Compound	Space group	System	Theory	Remark	Result
MnCoCaGe2	I-4m2, No. 119	+1.5% (001) biaxial strain, out-of-plane dimension fixed	DFT (r2SCAN)	-	lowest zone-centre optic mode frequency (negative when imaginary) -315.0 cm-1
TlRhTiMg	F-43m, No. 216	-	DFT-PBEsol	-	bulk modulus B_0 128 GPa
ordered Al0.5In0.5Sc	Cmcm, No. 63	-	hybrid DFT (HSE06)	-	calculated band gap 0.0 eV
Y3AuCu2	P4/mmm	-	mBEEF	-	density of states N(E) averaged over approximately E_F ± 0.2 eV 0.557 states/eV per atom
Cu2NiLa	R3m, No. 160	-	PET-OMat-S (machine-learned potential)	-	volume 18 Å³ per atom
Ga6ZrMg	P4/mmm, No. 123	-	optB86b-vdW	-	volume 17 Å³ per atom
AlCuMg	Imma, No. 74	-	optB88-vdW	-	volume 16 Å³ per atom
ordered Ga0.5Al0.5P	C2/m, No. 12	at a pressure of 0.5 GPa	GFN1-xTB (tight binding)	-	volume 23 Å³ per atom
FeInCaF6	P3m1, No. 156	-	hybrid DFT (HSE06)	-	max. atomic spin moment m_s 4.235 Bohr magnetons
AlPtCa	P4/nmm, No. 129	-	DFT (r2SCAN)	-	ρλ along the c-axis 37.77 10⁻¹⁶ Ω m²
InLiRb2Br2Cl4	P-1, No. 2	-	DFT-PBEsol	-	CBM effective mass 0.60 m_e
Al2ZnPdSr	I4mm, No. 107	-	DFT (r2SCAN)	without LO-TO splitting	highest phonon wavenumber at q = 0 (without LO–TO splitting) 272 cm-1